An In atom (bonded to 5 O; to 6 O without the defect; 1.80 Å from the defect) at an O vacancy with one H 3.7 Å away (charge -1; as H on metal; the missing O was bonded to 1 In and 2 Zn; the metals nearest to the vacant site are Zn at 1.7 Å, In at 1.8 Å, Zn at 1.8 Å, Zn at 3.0 Å and In at 3.4 Å) in amorphous In-Zn mixed oxide with a molar In-to-Zn ratio of 2:1 was studied in HSE06 on r2SCAN geometries (remark: such values missed their lab check, which had only other elements; a learned potential made the glass; it may ionize in a larger cell; metals trap two of the electrons, and in HSE06 such forms are almost never as stable as charge +1), where its quadrupole coupling constant C_Q of ¹¹⁵In equals 191 MHz.
V_O + S near the interface of a-HfO$_2$ on a-InGaZnO$_4$ (distance from interface 1 into the amorphous HfO$_2$: 5.7 Å) was studied in HISS (remark: one site in one model; a lower structure may be missing; the defect moves or rebonds away from this site; includes a wider rearrangement of the stack; its depth differs with its charge; not checked against measurements), where its binding energy E$_b$ referenced to an isolated S atom, positive for a bound state, with the defect charge unchanged at +2 equals 2.27 eV.
Within finite-field PBEsol, those unreacted O-H bonds that were held in place (3 per cell) around the step O-SiMe3* + [AlMe2(OiPr)]2 → O-Al2Me3(OiPr)2* + SiMe4 (earlier: SiMe3(NMe2) binds at O-H and loses NMe2 as HNMe2) on (101) surface of α-cristobalite SiO$_2$ with 4.9 Q³ silanols/nm² (cell area 1.6 nm²) (remark: not checked against measurements; the product may have lower forms; each bond is taken as a local mode) is found to have a total integrated IR intensity of their stretching bands after the step (out-of-plane polarization) of 30 km/mol.
Within HSE06 on r2SCAN geometries, an O atom (bonded to 3 Ga; 3.41 Å from the defect) at an O vacancy (charge +2; the missing O was bonded to 1 In and 2 Ga; nearest metals Ga at 2.1 Å, Ga at 2.4 Å, In at 2.5 Å, Ga at 3.6 Å and Ga at 3.6 Å) in amorphous In-Ga mixed oxide with a molar In-to-Ga ratio of 1:5 (remark: such values missed their lab check; a learned potential made the glass; includes a lasting rearrangement of the glass) is found to have a C_Q(¹⁷O) of 5.73 MHz.
Within GGA-PBEsol, a cluster of 5 W atoms on the bare monoclinic WO$_3$(001) surface (lowest-lying isomer found, unreacted with the support) (remark: the same calculation in r2SCAN+rVV10 missed its lab check; may include a change of the surface itself; an atom lies within the surface; includes the cost of raising sunken adatoms to the surface; rests on an intact structure that is metastable against reacting with the surface) is found to have an E$_b$/n relative to isolated adatoms (positive = attractive) of -0.47 eV and a detachment energy of one atom to an isolated adatom of -0.29 eV.
Within r2SCAN ΔSCF on r2SCAN+rVV10 geometries, an N atom (in C16H40N4Ta, which has no bond to the surface; bonded to H, 2 C and Ta; donating an H bond to O) of reacted Ta(NtBu)(NEt2)3 (turned into C16H40N4Ta (with H from the slab, with no bond to the surface)) on β-Si$_3$N$_4$(0001) surface with 6.0 OH and 6.0 NH groups per nm² (surface coverage 0.67 nm⁻²) (remark: not checked against measurements; the surface is metastable, as it has a lower form; other products may be lower) is found to have a N 1s XPS binding-energy shift relative to the N with 2 C neighbours and one Ta neighbour in gas-phase Ta(NtBu)(NEt2)3 of 2.43 eV, an initial-state part of the N 1s shift (relative to N bonded to 2 C and Ta in gaseous Ta(NtBu)(NEt2)3) of 2.85 eV and a final-state (screening) part of the N 1s shift (relative to N bonded to 2 C and Ta in gaseous Ta(NtBu)(NEt2)3) of -0.42 eV.
Within HISS, the Cu$_\text{Al}$ defect in sapphire (aluminum(III) oxide) (total magnetic moment 1 μB for q = +1 and 2 μB for q = 0) (remark: such values missed their lab check) is found to have a vertical luminescence energy for conduction-band electron capture, initial defect charge +1 of 7.87 eV and a vertical excitation energy from the VBM to the defect level, initial charge state +1 of 1.58 eV.
Within r2SCAN+rVV10//rev-vdW-DF2, the reaction CH2CH(CH2)O* → CH2CHCH2* + O* on Pt(111) (remark: the same calculation in rev-vdW-DF2 missed its lab check) is found to have an activation energy from the adsorbed reactant of 1.08 eV.
Interstitial H in α-quartz GeO2 in P3121 (net spin 0 μB at charge +1 and 1 μB at charge 0) was studied in HISS (remark: one charge is never the lowest (negative U); the carrier changes its orbital on the way; such barriers missed their lab check, and real ones can be far lower), where its ΔE$_b$ for hole capture, q = 0 (classical, from potential energy curves along the configuration coordinate) equals 2.22 eV.
An O atom (of a hydroxyl; neighbours Ga at 1.88 Å (which has 5 O), Zn at 2.01 Å (3 O); H at 0.969 Å; 0.97 Å from the defect) at interstitial H (charge -1; as a hydroxyl; nearest metals Ga at 2.4 Å, Zn at 2.5 Å, Zn at 3.1 Å, Ga at 3.1 Å and Zn at 3.2 Å) in amorphous Ga-Zn mixed oxide with a molar Ga-to-Zn ratio of 2:1 was studied in LAK ΔSCF on r2SCAN geometries (remark: a learned potential made the glass; it may ionize in a larger cell; metals trap two of the electrons; without the cell's charged background, about 0.2 eV higher per unit of positive charge), where its O 1s BE shift vs. mean O BE of the defect-free film equals 0.70 eV.
A Co atom (in C11H10Co2O5; bonded to 5 C, and to 2 Co of the surface) of the adsorbed product of the step CCTBA → CO* + C11H10Co2O5* (CCTBA dissociates at its Co-C bond) on clean (0001) surface of cobalt (surface coverage 1.19 nm⁻²) was studied in PBEsol ΔSCF on r2SCAN+rVV10 geometries (remark: its lab check passed, but had no case like this; its calibration, in a metal, may not carry over; the product may have lower forms; less sure for a transition metal in a compound), where its Co 2p3/2 BE (vs. E$_F$, one-point calibration to experiment) equals 779.13 eV.
An In atom (bonded to 4 O; to 5 O without the defect; 2.40 Å from the defect) at an O vacancy holding one H (charge -1; as H on metal; the missing O was bonded to 1 In and 2 Zn; nearest metals Zn at 1.8 Å, In at 2.4 Å, Zn at 2.4 Å, In at 3.4 Å and Zn at 3.7 Å) in amorphous In-Zn oxide (In:Zn = 1:1) was studied in r2SCAN meta-GGA (remark: such values missed their lab check, which had only other elements; a learned potential made the glass; it may ionize in a larger cell; metals trap two of the electrons, and in HSE06 such forms are almost never as stable as charge +1), where its quadrupole coupling constant C_Q of ¹¹⁵In equals 304 MHz and its quadrupole asymmetry parameter η equals 0.40.
Within rev-vdW-DF2, the band of the scissor of GeH2 bonded to Ge (mixed with the scissor of GeH2 bonded to two Ge; one mode per cell) at the reacting site after the step Ge2H6(g) → Ge2H5* + H* (at the two atoms of one dimer (bare Ge and bare Ge)) on clean Si(001)-2×1 (2.4 nm² cell) (remark: the product may have lower forms) is found to have a vibrational frequency in the harmonic approximation of 803 cm^-1.
Within HSE06 on r2SCAN geometries, an In atom (bonded to 5 O at 2.05 to 2.37 Å) in amorphous InGaZnO$_4$ quenched at 3 K/ps (pristine, quenched model 6) (remark: such values missed their lab check, which had only other elements; a learned potential made the glass) is found to have a quadrupole coupling constant C_Q of ¹¹⁵In of -273 MHz.
Within rev-vdW-DF2, SiH$_2$Cl$_2$(ads) → SiH$_2$Cl(ads) + Cl(ads) on TaSi$_2$(10$\bar{1}$2) (Si termination, I precoverage 6.5 nm⁻²) (surface cell area 1.53 nm²) (remark: this method missed its lab check on clean surfaces' barriers; the layer rearranges into a higher form than its reference, and a lower one may exist; the search may have missed a lower arrangement of the layer) is found to have an E$_a$,app (from the gas-phase reactant) of 1.61 eV.
Gd-doped layered hexagonal GaN (33.3% of cation sites, layers held flat) (epitaxially strained to the (0001) plane of the wurtzite phase at +3% biaxial strain, single Ga$_{32}$Gd$_{16}$N$_{48}$ SQS) was studied in HSE06 on r2SCAN+rVV10 geometries (remark: not checked against measurements), where its relative energy with respect to the wurtzite film equals 258.5 meV per formula unit.
dissociation of adsorbed SiH$_2$I$_2$ into adsorbed SiH$_2$I and adsorbed I on Ni-terminated δ-Ni$_2$Si(100), axes ordered b < a < c, at a PF$_3$ precoverage of 2.9 nm⁻² (surface cell area 1.05 nm²) was studied in rev-vdW-DF2 (remark: the layer rearranges into a higher form than its reference, and a lower one may exist), where its stretched Si-I bond length in the TS geometry (bond breaking) equals 3.65 angstrom, its TS imaginary mode frequency with a frozen slab (absolute value) equals 37 cm^-1, its q$_{ads}$(TS), net Bader charge equals -0.01 e and its ZPVE correction to the forward barrier height equals 0.00 eV.
Within HSE06 hybrid DFT, Al on Si's site next to B on Si's site in Si2N2O in Cmc21 (charge -1, spin 1/2, about C1 symmetry, nucleus: Si with 1 O at 1.61 Å and 3 N at 1.74 Å, 4.0 Å from the atom with the most spin) (remark: the isotropic part lacks core polarization) is found to have a ²⁹Si HFC A$_{xx}$ (principal value of smallest magnitude) of -3.98 MHz, a ²⁹Si principal hyperfine coupling constant (intermediate in magnitude) of -4.09 MHz and a ²⁹Si HF tensor principal value A$_{ii}$ (largest in magnitude) of -6.86 MHz.
The reaction AlCl3 → AlCl2* + Cl* (dissociative adsorption) on bare Ge(100), with buckled dimers (p(2×2)) (1.28 nm² cell) was studied in r2SCAN+rVV10 (remark: not checked against measurements), where its pre-reaction adsorption energy, negative when bound equals -1.78 eV, its reaction energy relative to the separated reactants equals -1.27 eV and its reaction energy at the most stable site found, from separated reactants to product equals -1.41 eV.
The As$_\text{C}$–Mg$_\text{C}$ complex in cubic diamond (carbon) (charge 0, spin 1/2, about C3v symmetry, nucleus: C with 4 C at 1.53 to 1.54 Å, 6.1 Å from the atom with the most spin, mean of 3 alike) was studied in HSE06 hybrid DFT, where its ¹³C isotropic hyperfine parameter a$_{iso}$ equals 6.84 MHz, its dipolar ¹³C hyperfine coupling constant T (A∥ = a$_{iso}$ + 2T) equals 0.75 MHz, its local spin population from Voronoi analysis equals 0.005 electrons, its site-projected net spin of s character (PAW sphere) equals 0.001 electrons and its PAW-sphere p spin population of the atom equals 0.003 electrons.
Within a mean-field microkinetic model on RPBE//rev-vdW-DF2 (worse than guessing on published processes), the three-pulse thermal ALD process for RhAl with RhH(PF$_3$)$_4$ first, Al(CH$_3$)$_2$Cl second and H$_2$ third on Al- and Rh-co-terminated RhAl(110) (doses: 10 Pa for 2 s then 100 Pa for 10 s then 100 Pa for 10 s, with 5 s purges) (remark: this model missed its lab check; growth from the precursor alone may be false; no growth of RhAl, with solid C favoured; that may be false, as this functional puts deposition too far uphill; not yet steady) is found to have a net Al gain per ALD cycle at a substrate temperature of 200 °C of 0.050 atoms/nm².
cubic rocksalt (B1) Al$_{0.67}$Sc$_{0.33}$N with calcium and silicon substituting 8.33% and 8.33% of the cations, respectively (zero external stress, random alloy modelled by one Al$_{24}$Sc$_{16}$Si$_4$Ca$_4$N$_{48}$ SQS) was studied in GGA-PBEsol (remark: not checked against measurements), where its lattice constant a equals 4.274 angstrom.
Within LAK on r2SCAN geometries, a Ga atom (bonded to 4 O; 3.13 Å from the defect) at interstitial H (charge -1; as H on metal; nearest metals Ga at 1.7 Å, Zn at 1.9 Å, Zn at 2.6 Å, Ga at 3.1 Å and Ga at 3.3 Å) in amorphous indium gallium zinc oxide with an atomic ratio of In:Ga:Zn = 1:4:1 (remark: such values missed their lab check; a learned potential made the glass; usually not the lowest form at this charge) is found to have a ⁷¹Ga NMR quadrupolar coupling parameter C_Q of -15.0 MHz.
Within r2SCAN meta-GGA, the substitutionally Hg-doped Σ9 (221)[1$\bar{1}$0] symmetric tilt boundary in fcc Al (GB coverage: 1 Hg/(0.48 nm²), loading: tension along the GB normal, T: 0 K, lateral lattice: fixed, bicrystal: 80 sites, min. width: 5.6 Å, GB spacing: 14 Å) (remark: not checked against measurements; the boundary with Hg gave way in part first, so it may depend much on the loading steps) is found to have a segregation-induced change in ideal GB tensile strength relative to the clean GB of -18.8 %.